Simulation summary

Formula  Space group  System  Theory  Formation energy [eV/atom]
Cs2SrSi4  P213  -  r²SCAN  -0.22
tetragonal ScCo$_{4}$Al$_{8}$  I4/mmm  -  r²SCAN  -0.46
orthorhombic V$_{4}$O$_{9}$(OH)  Aem2  -  r²SCAN+U  -2.17
ScCoNi3As4  P21/m  -  r²SCAN+rVV10  -0.47
monoclinic NbMnAuSnSi  C2/m  -  r²SCAN  -0.36
hexagonal NbIn$_{5}$Al  P$\bar{6}$2m  -  r²SCAN  -0.04
orthorhombic BaCaPtAs$_{2}$  Cmc2$_{1}$  -  r²SCAN  -1.20
orthorhombic Y$_{2}$PtO$_{5}$  Pnma  -  r²SCAN  -2.53
SiP2ON4  P-3  no spin  r²SCAN+rVV10  -0.93
PdScAlTe5  C2/m  -  r²SCAN+rVV10  -0.70
monoclinic Pd$_{5}$Te$_{4}$  C2  -  r²SCAN+rVV10  -0.32
Cr2Br3Cl3  R32  -  r²SCAN+U  -1.12
Pd2Hg3  P4/nmm  -  r²SCAN+rVV10  -0.14
rhombohedral Sr$_{3}$ZnTcO$_{6}$  R$\bar{3}$c  -  r²SCAN  -2.48
monoclinic Cu$_{2}$VO$_{5}$  P2$_{1}$/c  -  r²SCAN  -1.47
tetragonal CoPt$_{4}$Zn$_{5}$  P4/m  -  r²SCAN  -0.48
orthorhombic Sc$_{2}$Ge  Pmma  -  r²SCAN  -0.78
β-silver cadmium iodide  I$\bar{4}$2m  -  r²SCAN+rVV10  -0.44
Li4CoFeS4  Pc  -  r²SCAN  -1.03
hexagonal LaY$_{2}$P$_{3}$  P6$_{3}$/mcm  -  r²SCAN+rVV10  -1.64
Ga2O2(SeO3)  P1  -  r²SCAN+rVV10  -1.61
orthorhombic Y$_{3}$RuSb$_{6}$  Pbcm  -  r²SCAN+rVV10  -0.81
MgBeC  P63/mmc  -  r²SCAN+rVV10  0.02
LuCoC  P21/c  -  r²SCAN  -0.23
V9InSn2  P4/mmm  -  r²SCAN  -0.06
Au6AlSi  Pmc21  -  r²SCAN  -0.10
tetragonal Y$_{3}$MgSn$_{2}$  P$\bar{4}$m2  -  r²SCAN  -0.67
MnZnGe  P4/nmm  -  r²SCAN  -0.07
tetragonal V$_{2}$CrNi  P4$_{2}$/mmc  -  r²SCAN  -0.09
cubic Mo$_{2}$Fe$_{3}$Si  P4$_{3}$32  -  r²SCAN  -0.17
trigonal K$_{2}$Na$_{7}$Sb$_{3}$  P$\bar{3}$m1  -  HSEsol  -0.51
orthorhombic La$_{2}$GaP  Cmcm  -  r²SCAN  -1.25